r2SCAN+rVV10 predicts that CdI2-type GeTe2(10-12) surface (remark: perhaps lowered by a distortion) has a surface formation energy of 0.2 J/m2.

r²SCAN gives a (0001)-oriented surface of bismuth telluride Bi10Te3 [R-3m, no. 166] a surface formation energy of 0.1 J/m2.

r²SCAN gives a (105)-oriented surface of strontium rhodium arsenide SrRh2As2 [I4/mmm, no. 139] a surface formation energy of 0.7 J/m2.

r²SCAN gives a (110)-oriented surface of yttrium rhodium germanide YRhGe2 [Cmcm, no. 63] (remark: perhaps lowered by a distortion) a surface formation energy of 1.2 J/m2.

r2SCAN+rVV10 gives Ag2SO3(012) surface [P2_1/c, no. 14] a surface formation energy of 0.6 J/m2.

r²SCAN gives Ba2GeTe4(131) surface [Ama2, no. 40] a surface formation energy of 0.3 J/m2.

r²SCAN predicts that a (001)-oriented surface of CIPS (CuInP2S6) has a surface formation energy of 0.0 J/m2.

r²SCAN predicts that intermetallic HfZr2Co9(01-12) surface [R-3m, no. 166] has a surface formation energy of 2.2 J/m2.

r²SCAN gives α-PbO2-type CaCl2(221) surface a surface formation energy of 0.3 J/m2.

r²SCAN predicts that intermetallic ScAgSn2(100) surface [P4/mmm, no. 123] has a surface formation energy of 0.7 J/m2.

r2SCAN+rVV10 gives a (102)-oriented surface of barium titanium oxide Ba2TiO4 [P2_1/c, no. 14] a surface formation energy of 0.9 J/m2.

r²SCAN predicts that intermetallic YZrGa3(131) surface [Cmcm, no. 63] has a surface formation energy of 1.3 J/m2.

r²SCAN predicts that a (10-10)-oriented surface of scandium gallium carbide Sc2GaC [P6_3/mmc, no. 194] has a surface formation energy of 1.1 J/m2.

r²SCAN gives intermetallic Mg7Sn(10-13) surface [P-6m2, no. 187] a surface formation energy of 0.7 J/m2.

r²SCAN predicts that the (113) surface of Hf2AlGe3 [Amm2] has a surface formation energy of 1.5 J/m2.

r²SCAN predicts that a (211)-oriented surface of strontium tantalum oxide Sr2Ta2O7 [Fd-3m, no. 227] has a surface formation energy of 1.2 J/m2.